formula & symmetry & system & method & remark & result & experiment \\
\hline
PdF4 & - & (100) film, about 12 Å thick, with Cl for the outermost F & GGA-PBEsol & doubtful: the gap is so narrow that the bands may be crossed or inverted & calculated Eg (direct) 0.047 eV & - \\
PdNi3N (palladium nickel nitride) & No. 12 & - & r²SCAN & - & lattice parameter along the a axis 5.338 Å; lattice parameter b 10.83 Å; lattice parameter c 3.699 Å & - \\
GaBSi4P2 & I-4 & - & HSE & - & density ρ 3.037 g/cm³; average nearest-neighbor distance 2.146 Å; lattice parameter along the a axis 5.181 Å; lattice parameter c 10.38 Å; average nearest-neighbor distance around B (CN = 4) 2.042 Å; average nearest-neighbor distance around Ga (CN = 4) 2.338 Å & - \\
Ca2Al2O5 & Ima2 & Sb substituting for Ca, 1 in 8 & HSE & doubtful: the result may have an error that comes from the set-up or the analysis & maximum site-projected spin moment 0.156 μB & - \\
Zr-Pt-Pd-Al compound Zr3PtPd2Al3 & No. 189 & (10-10)-oriented surface, 17.9 Å film & r²SCAN & - & DOS near EF (about ±0.2 eV) 0.645 states/eV per atom & - \\
Pt-Ag compound PtAg5 & - & film, in (10-10) orientation,, about 13 Å thick ({11-20} on the underlying hexagonal axes) & BLYP & - & DOS near EF (about ±0.2 eV) 0.283 states/eV per atom & - \\
Mg-Zn-Ga compound Mg4ZnGa & - & film, in (110) orientation,, about 12 Å thick, with Al for the outermost Ga & r²SCAN & - & calculated VBM–CBM gap 0.0 eV & - \\
SSeW & No. 58 & 2D slab, 1 layer & rev-vdW-DF2 & - & IP 5.6 eV & - \\
spinel GeMg2O4 & - & H dopant on an O site, 1 in 32 & LDA & - & calculated largest Eg near the Fermi energy 2.502 eV; calculated energy gap between occupied and unoccupied states 0.299 eV & GeMg2O4 (spinel, Fd-3m): optical gap 5.1 eV (film, spectroscopic ellipsometry) \\
RbScS2O8 & P-3 & neutral H interstitial, 36-atom cell & r²SCAN & - & total spin moment ms of the cell 1 μB & - \\
ZrTiMoIr & F-43m & - & r²SCAN & - & lattice parameter along the a axis 6.411 Å & - \\
V4CrCo & P4/mmm & neutral O interstitial, 24-atom cell, from the pure elements & r2SCAN+rVV10 & - & defect formation enthalpy ΔHf -2.7 eV & - \\
AgCuOTe(100) surface & No. 129 & 11.3 Å film & r²SCAN & - & DOS near EF (about ±0.2 eV) 0.424 states/eV per atom & - \\
Sc6As2S & C2/m & - & optPBE-vdW & doubtful: it includes the strain energy of another functional's geometry & ΔEf -1.1 eV atom⁻¹ & - \\
SrAl2Te4 (strontium aluminum telluride) & No. 66 & Ge dopant on an Al site, 1 in 8 & HSE & - & substitutional energy 1.9 eV & - \\
RbNiBr3 (rubidium nickel bromide) & No. 194 & (10-10)-oriented surface, 18.8 Å film & GGA-PBEsol & not the ground state & IP 4.6 eV & - \\
CaNbB4 (calcium niobium boride) & No. 191 & (11-20)-oriented surface, 6.2 Å film & GGA-PBEsol & - & DOS near EF (about ±0.2 eV) 0.556 states/eV per atom & - \\
PbSn4SeTe4 & I4/mmm & (100) surface, 8.8 Å film & LAK & - & CBM depth below vacuum 3.8 eV & - \\
Pd-Au-Ag compound PdAuAg4 & No. 12 & (010)-oriented surface, 8.1 Å film & HSE & - & calculated VBM–CBM gap 0.0 eV & - \\
Ba-Mg-Cu compound BaMgCu & No. 129 & - & PET-OMat-S (machine-learned potential) & without LO-TO splitting & highest phonon wavenumber at q = 0 (without LO–TO splitting) 251 cm^-1 & - \\
WMo2Te6 (tungsten molybdenum telluride) & No. 187 & neutral Te-site vacancy (site 2 of 3), 36-atom cell, from the pure elements & PET-OMat-S (machine-learned potential) & doubtful: it includes the strain energy of another functional's geometry & defect formation enthalpy ΔHf 2.8 eV & - \\
Cs4ZnAs2 (cesium zinc arsenide) & No. 166 & (11-20)-oriented surface, 6.2 Å film & HSE & - & surface energy σ 0.1 J/m² & - \\
TiAu2 & I4/mmm & Cd substituting for Au, 1 in 18 & GGA-PBEsol & - & DOS near EF (about ±0.4 eV) 0.733 states/eV per atom; spin polarisation of the electronic states near the Fermi level 23.94 %; total spin moment ms of the cell 3.465 μB; maximum site-projected spin moment 0.345 μB & - \\
Y3Cu2 & Cmmm & (110) surface, 8.5 Å film & GGA-PBEsol & - & vacuum work function 3.2 eV & - \\